When CrTi<sub>2</sub>S<sub>4</sub> [C2/m, No. 12] is calculated with r²SCAN, the net magnetic moment μ is 0.00 μB/atom.
We ran r2SCAN+rVV10 shifted to the HSE06 gap on CuNpCl6 [C2/m] and found that its b-axis refractive index at 589 nm is 2.00, its refractive index at 589 nm in a direction 33° from the a axis is 2.03 and its principal index of refraction at λ = 589 nm with vibration direction 54° from c is 2.34.
We ran r2SCAN+rVV10 on Tl3IBrF [P21/m] and found that its ⟨V<sub>Bader</sub>⟩(Tl) is 29.5 Å^3, its ⟨V<sub>Bader</sub>⟩(I) is 47.5 Å^3, its ⟨V<sub>Bader</sub>⟩(Br) is 35.3 Å^3 and its ⟨V<sub>Bader</sub>⟩(F) is 14.6 Å^3.
We ran r2SCAN+U on LaPuO<sub>5</sub> [C2/c, No. 15] and found that its ⟨V<sub>Bader</sub>⟩(La) is 19.2 Å^3, its ⟨V<sub>Bader</sub>⟩(Pu) is 13.3 Å^3 and its ⟨V<sub>Bader</sub>⟩(O) is 17.0 Å^3.
We ran r2SCAN+rVV10 on ZnAu<sub>2</sub>GeTe<sub>4</sub> [I-42m, No. 121] and found that its electronic DOS at the Fermi energy is 0.11 per eV per atom.
When La<sub>4</sub>IrSe<sub>2</sub>S [P2/m, No. 10] is calculated with r2SCAN+rVV10, the average interband ε₂ between 800 and 2500 nm is 12.
We ran r2SCAN+U on TlMnInF<sub>6</sub> [P-31c, No. 163] and found that its net magnetic moment μ is 0.56 μB/atom.
When Co<sub>2</sub>VIn [P4/mmm, No. 123] is calculated with r²SCAN, the mean Bader charge on cobalt atoms is -0.59 e, the mean Bader charge on vanadium atoms is 1.01 e and the mean Bader charge on indium atoms is 0.17 e.
We ran r2SCAN+rVV10 on BaAu<sub>2</sub>SnSb [I-4m2, No. 119] and found that its ρλ product along the least favorable axis is 31.7 ×10⁻¹⁶ Ω m².
We ran r²SCAN on Mo<sub>5</sub>CrGa<sub>2</sub> [P-4m2, No. 115] and found that its electron occupation of the 4d subshell per molybdenum atom is 5.3, its Mo 4d-band center vs. E<sub>F</sub> (occupied states) is -2.67 eV, its electron occupation of the 3d subshell per chromium atom is 5.1, its Cr 3d-band center vs. E<sub>F</sub> (occupied states) is -2.05 eV, its electron occupation of the 4s subshell per gallium atom is 1.0 and its Ga 4s-band center vs. E<sub>F</sub> (occupied states) is -7.69 eV.
We ran r2SCAN+rVV10 shifted to the HSE06 gap on Ra(PF<sub>6</sub>)<sub>2</sub> [P1, No. 1] and found that its direct-transition absorption onset at α = 1 × 10⁴ cm⁻¹ is 10.54 eV, its calculated optical absorption onset relative to E<sub>g</sub> is 0.74 eV, its direct-transition absorption onset at α = 10 × 10⁴ cm⁻¹ is 11.00 eV, its α<sub>dir</sub>(589 nm) is 0.00 per μm and its ideal PCE at 0.5 μm absorber thickness (direct transitions only) is 0.0 %.
We ran r2SCAN+U on Ac<sub>3</sub>CoO<sub>6</sub> [Cmc2<sub>1</sub>, No. 36] and found that its calculated E<sub>g</sub> (direct) is 1.93 eV and its bandgap calculated with spin–orbit coupling (SOC) is 1.88 eV.